Computed values

| Compound | Space group | Case | Theory | Remark | Electron band mass [m_e] | experimental value |
|---|---|---|---|---|---|---|
| TaNb2AsO10 | Pm, no. 6 | at 16 GPa | GGA-PBEsol | - | 0.76 | - |
| Mo2S3Se | Pmm2 | +3.6% biaxial strain in the (010) plane, other dimensions held | PBE+D3(BJ) | doubtful: the gap is so narrow that the bands may be inverted | 0.58 | - |
| 10H-ZnS | P6_3mc, no. 186 | - | DFT-LDA | - | 0.17 | ZnS (phase not stated): electron mass 0.28 m_e (300 K) |
| CdZrO3 | R3c | - | GGA-PBEsol | - | 0.41 | - |
| MgCd2ZnS4 (magnesium cadmium zinc sulfide) | P3m1, no. 156 | uniaxial strain ∥ [11-20]: +1.6% | mBJ | - | 0.32 | - |
| HfSnCl8 | P2 | - | GGA-PBE | doubtful | 3.00 | - |
| Mg3SeTe2 | P6_3mc, no. 186 | - | GLLB-SC | - | 0.24 | - |
| ScInN2 (scandium indium nitride) | P-3m1, no. 164 | - | GGA-PBE | - | 0.38 | - |
| demicheleite-(Br) (BiSBr) | - | - | r2SCAN+D3(BJ) | - | 0.42 | - |
| Hf3TiO8 (hafnium titanium oxide) | C222, no. 21 | +1% biaxial strain parallel to (001) | LDA+U | - | 0.91 | - |
| GeSiO4 | Cmmm | at 4 GPa | GGA-PBE | - | 0.33 | - |
| Pb2BiTaO6 (lead bismuth tantalum oxide) | Pmm2, no. 25 | - | GGA-PBE | - | 0.54 | - |